Relaxed structures from a DFT study of Cr on Si's site at the Si core of the 90° Shockley partial in SiC (F-43m)

They can include metastable forms and reference structures, such as a clean host or a free molecule. Learned potentials proposed many of the starting structures, and made any amorphous part.

The defect in the dipole's cell (C288CrSi287, charge +1, net moment 1 μB), relaxed in r2SCAN:
576
Lattice="15.0888 -15.1411 0.0158 16.9147 15.1411 -0.0209 0 0 12.3218" pbc="T T T"
Si 17.459 -12.282 0.012
C 12.055 -10.415 0.011
C 17.397 -10.397 0.009
Si 13.837 -9.778 0.01
C 8.443 -7.883 0.017
C 13.824 -7.883 0.007
Si 15.608 -7.254 0.006
C 15.644 -5.363 0.004
C 20.928 -5.381 0.006
Si 22.701 -4.785 0.022
Si 6.606 -4.697 0.012
Si 17.432 -4.734 0.002
C 22.753 -2.9 0.023
C 27.847 -2.917 0.007
C 6.54 -2.797 0.009
C 12.188 -2.822 0.001
Si 2.878 -2.198 0.011
Si 14.03 -2.199 0.001
C 2.623 -0.309 0.031
C 14.277 -0.313 0.002
Si 0.812 0.322 0.003
Si 6.075 0.385 0.025
C 16.272 2.211 -0.004
C 27.269 2.157 0.005
Si 18.078 2.843 -0.007
Si 29.045 2.829 -0.006
C 18.152 4.733 0
C 23.549 4.681 0.028
C 12.86 4.759 0.002
Si 25.352 5.328 0.005
Si 14.627 5.376 0
Si 19.95 5.354 0.004
C 9.341 7.242 -0.004
C 14.635 7.253 0.004
C 19.968 7.254 0.002
Si 11.106 7.854 0.018
Si 16.401 7.887 -0.001
Si 21.757 7.886 0.007
C 11.083 9.715 0.046
C 16.365 9.774 -0.004
C 21.736 9.792 -0.003
Si 12.829 10.356 0.005
Si 18.129 10.408 -0.007
C 18.035 12.298 -0.015
Si 14.472 12.907 -0.018
Si 10.866 0.49 0.077
Si 23.544 2.755 0.065
Si 24.524 -2.323 0.17
C 25.058 -0.5 0.606
C 26.592 -0.494 1.316
Cr 8.74 0.456 1.25
C 13.055 -12.936 1.547
C 14.74 -10.406 1.549
C 20.034 -10.368 1.535
Si 16.506 -9.77 1.548
C 11.13 -7.887 1.548
C 16.492 -7.884 1.545
C 21.778 -7.883 1.539
Si 12.93 -7.255 1.548
Si 23.548 -7.291 1.549
Si 18.262 -7.25 1.544
C 12.965 -5.352 1.547
C 18.292 -5.369 1.543
C 7.55 -5.301 1.549
Si 20.067 -4.752 1.545
Si 9.365 -4.669 1.515
Si 14.772 -4.731 1.545
C 20.149 -2.869 1.538
C 14.876 -2.837 1.545
C 9.403 -2.725 1.47
Si 11.324 -2.159 1.525
Si 16.695 -2.205 1.537
C 22.171 -0.382 1.488
C 16.928 -0.319 1.523
Si 13.469 0.335 1.546
Si 18.758 0.311 1.496
Si 30.176 0.312 1.511
C 3.266 2.229 1.536
C 13.633 2.221 1.536
C 18.957 2.199 1.526
C 8.451 2.344 1.488
Si 20.794 2.803 1.532
Si 4.984 2.908 1.517
Si 10.203 2.943 1.52
Si 15.42 2.85 1.537
C 15.491 4.736 1.54
C 20.845 4.708 1.542
C 26.244 4.665 1.539
C 10.221 4.793 1.536
Si 6.699 5.404 1.51
Si 11.99 5.383 1.543
Si 17.274 5.368 1.539
C 17.29 7.259 1.54
C 22.667 7.251 1.55
Si 13.749 7.874 1.546
Si 19.071 7.889 1.54
C 13.715 9.75 1.548
C 19.043 9.787 1.536
Si 15.464 10.395 1.536
Si 20.822 10.427 1.535
C 15.374 12.281 1.524
Si 17.112 12.929 1.524
C 16.894 14.821 1.519
Si 14.815 -12.295 1.551
Si 11.131 -9.806 1.552
Si 7.544 -7.237 1.56
C 23.543 -5.445 1.558
Si 25.293 -4.837 1.624
C 3.831 -2.814 1.556
Si 21.925 -2.272 1.552
Si 26.967 -2.329 1.554
Si 5.614 -2.155 1.567
C 5.35 -0.262 1.605
C 11.683 -0.29 1.569
Si 3.476 0.346 1.559
Si 26.269 2.725 1.552
Si 22.653 5.326 1.567
C 11.989 7.244 1.555
C 25.264 -2.995 1.714
C 24.384 2.107 1.656
Si 23.92 0.232 1.868
C 9.032 -0.295 3.008
C 29.282 -0.336 3.011
Si 21.339 0.268 3.017
Si 27.403 0.264 2.963
Si 7.575 2.96 3.032
C 15.719 -12.926 3.089
Si 17.465 -12.283 3.093
C 12.052 -10.423 3.089
C 17.397 -10.402 3.088
Si 13.834 -9.783 3.088
Si 19.149 -9.758 3.083
C 8.442 -7.887 3.097
C 13.824 -7.887 3.086
C 19.133 -7.888 3.083
Si 15.608 -7.256 3.085
Si 20.896 -7.272 3.08
Si 10.236 -7.236 3.086
C 15.645 -5.366 3.083
C 20.904 -5.416 3.084
C 10.256 -5.305 3.075
Si 22.67 -4.844 3.091
Si 6.649 -4.655 3.097
Si 12.08 -4.707 3.086
Si 17.432 -4.735 3.082
C 22.676 -3.019 3.088
C 27.851 -2.903 3.102
C 12.157 -2.804 3.091
C 17.534 -2.848 3.078
C 6.64 -2.684 3.097
Si 2.871 -2.201 3.09
Si 14.019 -2.194 3.086
Si 19.325 -2.224 3.075
Si 8.562 -2.136 3.051
C 2.636 -0.308 3.088
C 14.269 -0.308 3.097
C 19.543 -0.336 3.054
Si 0.825 0.324 3.071
Si 16.093 0.324 3.077
Si 10.842 0.385 3.086
C 16.277 2.211 3.074
C 21.657 2.156 3.095
C 27.245 2.163 3.065
C 5.831 2.34 3.075
C 11.011 2.255 3.066
Si 18.084 2.84 3.071
Si 29.033 2.818 3.061
Si 12.792 2.864 3.076
C 12.846 4.739 3.083
C 18.156 4.734 3.077
C 23.545 4.68 3.128
C 7.579 4.807 3.051
Si 25.352 5.324 3.087
Si 9.345 5.403 3.072
Si 14.62 5.366 3.081
Si 19.955 5.356 3.081
C 14.63 7.246 3.084
C 9.339 7.253 3.081
C 19.976 7.262 3.08
Si 11.109 7.849 3.101
Si 16.397 7.883 3.08
Si 21.77 7.899 3.086
C 11.092 9.7 3.128
C 16.362 9.771 3.076
C 21.761 9.824 3.077
Si 12.829 10.359 3.094
Si 18.126 10.405 3.074
C 18.031 12.296 3.065
Si 14.467 12.916 3.056
Si 5.998 0.5 3.189
Si 23.533 2.755 3.185
Si 24.357 -2.347 3.267
C 23.844 -0.514 3.731
C 22.303 -0.502 4.403
Si 8.13 0.526 4.357
C 26.736 -0.381 4.548
C 13.041 -12.939 4.622
Si 14.809 -12.3 4.628
C 14.736 -10.41 4.629
C 20.032 -10.365 4.631
Si 11.15 -9.784 4.63
Si 16.503 -9.773 4.628
C 11.14 -7.875 4.624
C 16.489 -7.887 4.626
C 21.778 -7.876 4.623
Si 12.935 -7.25 4.625
Si 18.258 -7.253 4.623
Si 23.548 -7.28 4.637
Si 7.543 -7.24 4.639
C 12.971 -5.352 4.62
C 18.287 -5.376 4.623
C 23.545 -5.427 4.644
C 7.548 -5.308 4.636
Si 20.061 -4.765 4.622
Si 9.363 -4.677 4.63
Si 14.775 -4.731 4.622
C 20.135 -2.892 4.619
C 3.812 -2.831 4.626
C 14.881 -2.84 4.619
C 9.394 -2.748 4.633
Si 21.907 -2.328 4.61
Si 26.961 -2.272 4.631
Si 5.58 -2.161 4.634
Si 11.288 -2.159 4.647
Si 16.696 -2.205 4.617
C 16.928 -0.319 4.613
Si 3.427 0.342 4.641
Si 13.43 0.344 4.638
Si 18.737 0.315 4.598
Si 30.155 0.309 4.57
C 3.258 2.23 4.622
C 13.632 2.223 4.617
C 18.945 2.204 4.614
C 8.434 2.33 4.569
Si 15.423 2.848 4.615
Si 20.774 2.818 4.619
Si 26.34 2.805 4.637
Si 4.979 2.911 4.63
Si 10.197 2.919 4.606
C 15.492 4.735 4.62
C 20.838 4.718 4.626
C 26.28 4.71 4.622
C 10.214 4.775 4.611
Si 22.646 5.337 4.649
Si 6.697 5.409 4.601
Si 11.986 5.376 4.626
Si 17.275 5.365 4.618
C 11.988 7.238 4.638
C 17.29 7.256 4.619
C 22.663 7.255 4.631
Si 13.749 7.869 4.626
Si 19.07 7.885 4.62
C 13.718 9.743 4.627
C 19.039 9.78 4.614
Si 15.464 10.397 4.615
Si 20.816 10.417 4.616
C 15.373 12.287 4.602
Si 17.113 12.931 4.602
C 16.895 14.824 4.584
Si 25.302 -4.824 4.683
C 25.279 -2.974 4.739
C 5.2 -0.286 4.677
C 11.554 -0.267 4.679
C 24.558 2.141 4.741
Si 24.989 0.258 4.953
C 7.809 -0.29 6.014
Si 21.511 0.259 6.046
Si 8.319 -2.152 6.112
C 19.629 -0.338 6.099
C 29.365 -0.339 6.126
Si 16.089 0.324 6.146
Si 27.569 0.263 6.081
C 21.688 2.157 6.136
Si 7.583 2.949 6.121
C 7.577 4.798 6.134
C 18.035 12.299 6.147
Si 14.473 12.908 6.143
C 15.712 -12.927 6.17
Si 17.457 -12.283 6.175
C 12.055 -10.416 6.172
C 17.396 -10.397 6.169
Si 13.837 -9.779 6.171
Si 19.146 -9.74 6.164
C 8.443 -7.885 6.179
C 13.824 -7.883 6.167
C 19.138 -7.869 6.163
Si 15.608 -7.254 6.166
Si 10.242 -7.247 6.166
Si 20.906 -7.249 6.163
C 15.644 -5.363 6.164
C 20.928 -5.379 6.166
C 10.273 -5.333 6.154
Si 22.701 -4.784 6.182
Si 6.6 -4.704 6.175
Si 12.09 -4.718 6.16
Si 17.432 -4.733 6.162
C 22.753 -2.9 6.183
C 27.848 -2.916 6.168
C 6.525 -2.809 6.172
C 12.191 -2.823 6.155
C 17.536 -2.844 6.158
Si 2.878 -2.199 6.174
Si 14.032 -2.198 6.158
Si 19.336 -2.221 6.151
C 2.632 -0.309 6.189
C 14.285 -0.314 6.154
Si 0.815 0.323 6.162
Si 6.042 0.366 6.202
C 16.275 2.212 6.155
C 27.27 2.157 6.166
C 5.874 2.257 6.153
C 11.07 2.351 6.152
Si 18.079 2.843 6.153
Si 23.544 2.754 6.225
Si 29.045 2.829 6.155
Si 12.826 2.903 6.159
C 18.152 4.733 6.16
C 23.549 4.681 6.189
C 12.867 4.767 6.165
Si 25.351 5.327 6.166
Si 9.344 5.396 6.151
Si 14.631 5.38 6.162
Si 19.95 5.353 6.165
C 9.34 7.246 6.158
C 14.637 7.257 6.166
C 19.967 7.252 6.163
Si 11.106 7.856 6.18
Si 16.402 7.888 6.16
Si 21.755 7.883 6.168
C 11.083 9.717 6.207
C 16.365 9.776 6.157
C 21.731 9.787 6.159
Si 12.829 10.357 6.166
Si 18.129 10.408 6.154
Si 24.524 -2.323 6.33
Si 10.914 0.507 6.288
C 25.058 -0.499 6.767
Si 8.815 0.515 7.343
C 26.592 -0.493 7.477
C 9.412 -2.738 7.615
C 22.17 -0.382 7.648
C 8.449 2.325 7.634
C 13.055 -12.936 7.708
Si 14.815 -12.295 7.712
C 14.74 -10.406 7.71
C 20.03 -10.364 7.693
Si 11.132 -9.807 7.713
Si 16.506 -9.77 7.709
C 11.131 -7.889 7.709
C 16.492 -7.884 7.706
C 21.775 -7.877 7.7
Si 12.93 -7.255 7.708
Si 23.546 -7.288 7.711
Si 7.545 -7.236 7.721
Si 18.261 -7.249 7.705
C 12.966 -5.353 7.706
C 18.292 -5.368 7.703
C 23.543 -5.442 7.719
C 7.551 -5.3 7.71
Si 20.067 -4.752 7.706
Si 9.369 -4.669 7.672
Si 14.772 -4.73 7.705
C 20.149 -2.868 7.699
C 3.827 -2.815 7.719
C 14.877 -2.836 7.704
Si 21.924 -2.271 7.713
Si 26.967 -2.329 7.715
Si 11.338 -2.155 7.683
Si 16.696 -2.204 7.697
Si 5.608 -2.15 7.734
C 11.754 -0.3 7.735
C 16.931 -0.318 7.682
Si 3.477 0.345 7.73
Si 13.501 0.331 7.711
Si 18.759 0.311 7.656
Si 30.178 0.312 7.672
C 3.26 2.229 7.696
C 13.646 2.221 7.698
C 18.958 2.199 7.687
Si 26.27 2.725 7.713
Si 20.794 2.804 7.693
Si 4.977 2.911 7.682
Si 15.426 2.852 7.699
Si 10.202 2.955 7.686
C 15.495 4.737 7.701
C 20.846 4.709 7.703
C 26.244 4.665 7.7
C 10.22 4.8 7.699
Si 22.654 5.326 7.728
Si 6.694 5.412 7.672
Si 11.991 5.386 7.704
Si 17.276 5.369 7.7
C 11.99 7.246 7.716
C 17.291 7.259 7.701
C 22.668 7.251 7.711
Si 13.75 7.875 7.707
Si 19.072 7.89 7.701
C 13.716 9.751 7.709
C 19.042 9.787 7.697
Si 15.465 10.396 7.697
Si 20.821 10.427 7.698
C 15.375 12.282 7.685
Si 17.113 12.93 7.685
C 16.898 14.822 7.679
Si 25.293 -4.836 7.786
C 5.327 -0.26 7.782
C 24.384 2.107 7.817
C 25.265 -2.994 7.876
Si 23.919 0.232 8.029
C 9.108 -0.28 9.044
Si 27.403 0.265 9.124
C 17.396 -10.401 9.25
Si 13.834 -9.782 9.249
Si 19.148 -9.756 9.244
C 13.824 -7.887 9.247
C 19.132 -7.886 9.244
Si 15.608 -7.256 9.246
Si 20.895 -7.27 9.243
Si 10.237 -7.236 9.246
C 15.645 -5.365 9.244
C 20.904 -5.415 9.246
C 10.259 -5.306 9.233
Si 12.082 -4.707 9.245
Si 17.431 -4.734 9.243
C 22.676 -3.018 9.249
C 17.533 -2.847 9.239
Si 14.025 -2.192 9.247
Si 19.325 -2.223 9.237
Si 8.603 -2.108 9.185
C 19.542 -0.335 9.215
C 29.283 -0.336 9.172
Si 0.826 0.324 9.236
Si 10.876 0.349 9.238
Si 16.103 0.324 9.242
Si 21.339 0.269 9.178
C 11.016 2.239 9.216
C 16.283 2.212 9.236
C 27.245 2.163 9.226
C 5.821 2.356 9.231
Si 18.086 2.841 9.232
Si 29.034 2.818 9.222
Si 12.792 2.858 9.232
Si 7.573 2.962 9.175
C 12.847 4.737 9.242
C 18.158 4.735 9.238
C 7.578 4.81 9.204
Si 25.352 5.325 9.248
Si 9.342 5.407 9.233
Si 14.62 5.365 9.241
Si 19.957 5.357 9.243
C 14.63 7.245 9.245
C 9.339 7.257 9.242
C 19.978 7.264 9.241
Si 16.398 7.883 9.241
Si 21.772 7.902 9.246
C 16.362 9.771 9.238
C 21.765 9.829 9.237
Si 18.126 10.406 9.235
C 18.03 12.296 9.227
Si 14.468 12.917 9.217
C 15.717 -12.926 9.252
Si 17.463 -12.284 9.256
C 12.052 -10.423 9.251
C 8.443 -7.886 9.258
Si 22.67 -4.844 9.252
Si 6.654 -4.642 9.255
C 27.851 -2.902 9.263
C 12.166 -2.807 9.251
C 6.652 -2.668 9.255
Si 2.87 -2.2 9.253
C 2.633 -0.307 9.256
C 14.293 -0.308 9.264
C 21.657 2.156 9.256
Si 23.533 2.756 9.346
C 23.546 4.68 9.29
Si 11.109 7.851 9.262
C 11.092 9.701 9.29
Si 12.829 10.36 9.255
Si 24.357 -2.347 9.428
Si 6.015 0.508 9.369
C 23.843 -0.513 9.892
Si 8.127 0.523 10.374
C 22.303 -0.502 10.564
C 26.736 -0.381 10.708
Si 30.154 0.309 10.732
C 8.434 2.33 10.702
Si 10.19 2.91 10.747
C 16.893 14.824 10.746
C 13.04 -12.939 10.784
Si 14.809 -12.3 10.79
C 14.736 -10.409 10.791
C 20.031 -10.361 10.793
Si 11.15 -9.783 10.791
Si 16.503 -9.773 10.789
C 11.14 -7.873 10.786
C 16.489 -7.887 10.787
C 21.779 -7.879 10.784
Si 18.259 -7.253 10.784
Si 23.548 -7.28 10.798
Si 7.544 -7.236 10.799
Si 12.935 -7.249 10.786
C 12.971 -5.351 10.783
C 18.287 -5.375 10.784
C 23.545 -5.427 10.805
C 7.552 -5.302 10.795
Si 20.061 -4.765 10.784
Si 25.302 -4.825 10.844
Si 9.368 -4.672 10.784
Si 14.775 -4.73 10.784
C 20.135 -2.892 10.781
C 3.818 -2.828 10.786
C 14.882 -2.84 10.783
C 9.412 -2.74 10.779
Si 21.907 -2.328 10.771
Si 26.961 -2.272 10.792
Si 11.301 -2.16 10.804
Si 16.697 -2.204 10.78
Si 5.587 -2.145 10.792
C 11.579 -0.274 10.836
C 16.931 -0.318 10.78
Si 3.432 0.338 10.813
Si 13.439 0.341 10.799
Si 18.739 0.315 10.763
C 3.258 2.23 10.786
C 13.633 2.221 10.777
C 18.946 2.205 10.777
Si 15.422 2.848 10.775
Si 20.774 2.819 10.781
Si 26.34 2.806 10.798
Si 4.976 2.917 10.781
C 15.492 4.735 10.78
C 20.839 4.72 10.788
C 26.28 4.71 10.783
C 10.215 4.771 10.766
Si 22.647 5.338 10.81
Si 6.699 5.404 10.756
Si 11.984 5.373 10.783
Si 17.275 5.365 10.779
C 11.987 7.237 10.798
C 17.29 7.256 10.78
C 22.665 7.258 10.792
Si 13.749 7.868 10.786
Si 19.071 7.886 10.781
C 13.718 9.742 10.788
C 19.041 9.781 10.775
Si 15.464 10.396 10.776
Si 20.819 10.421 10.775
C 15.372 12.286 10.763
Si 17.112 12.931 10.763
C 25.279 -2.974 10.9
C 5.193 -0.277 10.852
C 24.558 2.141 10.902
Si 24.989 0.258 11.114
C 7.896 -0.293 12.055
Si 21.512 0.259 12.208
Si 27.568 0.263 12.242
C 15.712 -12.927 12.333
Si 19.148 -9.741 12.326
C 19.138 -7.87 12.326
Si 20.907 -7.252 12.324
Si 10.241 -7.244 12.327
C 10.27 -5.327 12.316
Si 12.09 -4.717 12.324
C 17.537 -2.845 12.321
Si 8.344 -2.151 12.252
Si 19.336 -2.221 12.313
C 19.63 -0.338 12.262
C 29.364 -0.34 12.288
Si 16.086 0.324 12.312
C 21.689 2.157 12.298
C 5.875 2.264 12.307
C 11.053 2.333 12.302
Si 7.589 2.931 12.259
Si 12.817 2.894 12.313
C 7.583 4.787 12.293
Si 9.347 5.39 12.307
